Calculated properties

CsRbFCl (P4mm, tetragonal), +1.5% uniaxial strain along [110], other dimensions held
functional: PBE
energy relative to the unstrained cell: 0.528 meV/atom
uniaxial stress, positive in tension: 0.431 GPa

Cs2PbCdBr6 (Pmm2, orthorhombic), +1.2% uniaxial strain along [010]
functional: LDA
energy relative to the unstrained cell: 0.647 meV/atom
uniaxial stress, positive in tension: 0.544 GPa

trigonal Se (P3221), -3.6% biaxial strain in the (10-10) plane
functional: PBE+D3
energy relative to the unstrained cell: 12.26 meV/atom
mean in-plane stress, positive in tension: -2.052 GPa

wurtzite GaP, +2% biaxial strain in the (0001) plane
functional: GFN1-xTB (tight binding)
energy relative to the unstrained cell: 8.374 meV/atom
mean in-plane stress, positive in tension: 2.877 GPa

4H-SiC, -0.5% biaxial strain in the (10-10) plane
functional: MACE-MPA-0 (machine-learned potential)
energy relative to the unstrained cell: 0.869 meV/atom
mean in-plane stress, positive in tension: -2.654 GPa

SiO2 (Cc, monoclinic), +1.2% shear strain between [100] and [010]
functional: non-SCC DFTB (tight binding)
energy relative to the unstrained cell: 0.051 meV/atom
shear stress: 0.096 GPa

Bi2Sb2Se3Te3 (Pm, monoclinic), +1.5% shear strain between [100] and [010]
functional: PBE+D3(BJ)
energy relative to the unstrained cell: 0.624 meV/atom
shear stress: 0.447 GPa

AlBNP (P-6m2, hexagonal), +3% shear strain between [1-100] and [11-20]
functional: PET-MAD-S 1.6+D3(BJ) (machine-learned potential)
energy relative to the unstrained cell: 6.155 meV/atom
shear stress: 4.448 GPa

InAlP2 (P-4m2, tetragonal), -1% uniaxial strain along [001]
functional: PBEsol
energy relative to the unstrained cell: 0.506 meV/atom
uniaxial stress, positive in tension: -0.645 GPa

Cd2SSe (P-4m2), -3% biaxial strain in the (001) plane
functional: PET-OMat-S (machine-learned potential)
energy relative to the unstrained cell: 7.603 meV/atom
mean in-plane stress, positive in tension: -1.482 GPa

Au7Cu (C2/m, monoclinic), +3% biaxial strain in the (100) plane
functional: PBEsol
remark: doubtful
energy relative to the unstrained cell: 14.52 meV/atom

AlPO4 (I-4, tetragonal), -2% biaxial strain in the (001) plane
functional: r2SCAN
energy relative to the unstrained cell: 1.305 meV/atom
mean in-plane stress, positive in tension: -0.685 GPa

zinc-blende AlP (F-43m), +3.38% shear strain between [110] and [001]
functional: r2SCAN
energy relative to the unstrained cell: 4.897 meV/atom
shear stress: 2.259 GPa

FeCoB2 (P21/m), +3% uniaxial strain along [100], other dimensions held
functional: PET-OMat-S (machine-learned potential)
energy relative to the unstrained cell: 9.659 meV/atom
uniaxial stress, positive in tension: 12.62 GPa

Hf5GaSn3 (P6_3/mcm, hexagonal), -0.5% uniaxial strain along [1-100]
functional: MACE-MPA-0 (machine-learned potential)
energy relative to the unstrained cell: 0.326 meV/atom
uniaxial stress, positive in tension: -1.014 GPa

Ba2TiRuO6 (P4/mmm), -3% biaxial strain in the (001) plane, other dimensions held
functional: PBEsol
remark: doubtful
energy relative to the unstrained cell: 35.51 meV/atom